## Bi2 I2 S1 Se1 in No. 6, free-standing 2D crystal, 3 layers thick
rVV10 results
remark: doubtful
IP: 5.90 eV

## As1 Cl1 Se1, free-standing 2D crystal
DFT-LDA results
remark: doubtful
IP: 5.90 eV

## F1 O3 Se1 Y1 in No. 11, (010) surface plane, d_slab = 10.5 Å
DFT (PBEsol) results
IP: 6.70 eV

## caesium hexafluoroplatinate(IV) (Cs2PtF6) in No. 164, (11-20) surface plane, d_slab = 12.4 Å
HSE06 hybrid DFT results
IP: 7.51 eV

## RbNaS (rubidium sodium sulfide) in No. 129, (100) surface plane, d_slab = 11.6 Å
r2SCAN meta-GGA results
IP: 3.79 eV

## Rb2NiBr5 (rubidium nickel bromide) in No. 107, (100) surface plane, d_slab = 14.9 Å
HISS results
IP: 7.36 eV

## CaCO3-IIIb in P-1, (001) surface, 12.4 Å film
DFT (PBEsol) results
IP: 5.82 eV

## Ba2CaWO6 in C2/m, (010) surface, 11.8 Å film
WC results
IP: 4.82 eV

## YVO3 (yttrium vanadium oxide) in No. 62, (001) surface plane, d_slab = 5.2 Å
r2SCAN meta-GGA results
IP: 3.63 eV

## 2H-VSe2 in P63/mmc, sheet, 3 layers
HSE06+D3(BJ) results
IP: 5.91 eV

## InGaAs2 (indium gallium arsenide) in No. 26, (010) surface plane, d_slab = 7.2 Å
DFT (PBEsol) results
IP: 4.86 eV

## Hg4 Se2 Te3 Zn1 in No. 160, (11-20) surface plane, d_slab = 4.4 Å
HSE06 hybrid DFT results
IP: 5.68 eV

## ScCuSe2 in P3m1, (11-20) surface, 11.7 Å film
r2SCAN+SOC results
IP: 5.05 eV

## Ge1 N2 O1 Si1 in No. 9, (010) surface plane, d_slab = 11.3 Å
r2SCAN meta-GGA results
IP: 6.83 eV

## Cu2CrS4 (copper chromium sulfide) in No. 121, free-standing 2D crystal, 3 layers thick
r2SCAN+rVV10 results
IP: 5.60 eV

## ZrSnS4 in Imma, (110) surface, 7.7 Å film
DFT-LDA results
IP: 6.40 eV